DFT results

Crystal & System & Method & Remark & log10 of the unblocked reaction probability per gas-surface encounter at 300 °C (no blocking by the layer) \\
\hline
reaction chd* → cyclo[CH2CHCHCHCHCH]* + H* on Ir(111) precovered with 2.5 Me-amd per nm² & 1.61 nm² cell, Me-amd: N,N'-dimethylacetamidinate, chd: 1,3-cyclohexadiene & harmonic transition-state theory on r2SCAN+rVV10//rev-vdW-DF2 & the same calculation in rev-vdW-DF2 missed its lab check on clean surfaces' barriers; any barrier to entering the layer is left out; may be too fast, as any rise to the separated fragments isn't counted & 0.0 \\
dissociation CH3CH(CH3)OH* → CH3C(CH3)OH* + H* on the Mo(110) surface precovered with 1.1 toluene molecules per nm² & 1.75 nm² of surface per periodic cell & harmonic transition-state theory on r2SCAN+rVV10//rev-vdW-DF2 & the same calculation in rev-vdW-DF2 missed its lab check on clean surfaces' barriers; any barrier to entering the layer is left out; may be too fast, as any rise to the separated fragments isn't counted & -2.1 \\
reaction Rh(acac)3* → Rh(acac)2* + acac* on Rh(111) precovered with 5.7 CO per nm² & 1.57 nm² cell, acac: acetylacetonate & harmonic transition-state theory on r2SCAN+rVV10//rev-vdW-DF2 & the same calculation in rev-vdW-DF2 missed its lab check on clean surfaces' barriers; the saddle has no imaginary mode on a rigid slab; any barrier to entering the layer is left out; DFT didn't follow the whole path; the slab's lower magnetic state isn't used; may be too fast, as any rise to the separated fragments isn't counted & 0.0 \\
CH3CH2I* → CH3CHI* + H* on Ru(0001) with 1.9 chd per nm² & 1.59 nm² cell, chd: 1,3-cyclohexadiene & harmonic transition-state theory on RPBE//rev-vdW-DF2 & any barrier to entering the layer is left out; only an estimate, as no saddle converged; further bonds break past the saddle & -16.1 \\